First-principles data

MgAl2O4 spinel (Fd-3m), interstitial Co; DFT-HSE06 (remark: a lower state may be missing; this method missed its lab check on levels); 300 K emission peak width (FWHM) for capture of a VBM hole by the +1 charge state 0.79 eV
clean GaSb(110), reaction Bi(CH3)3(g) → Bi(CH3)2* + CH3* (dissociative adsorption; Bi(CH3)2 goes to the Sb atom and CH3 to the Ga atom) at two bonded surface atoms (bare Ga and bare Sb), 1.58 nm² cell; rev-vdW-DF2//r2SCAN+rVV10 (remark: not checked against measurements); adsorption energy of the reactant before it reacts (negative values mean binding) -0.68 eV; reaction energy relative to the separated reactants -1.29 eV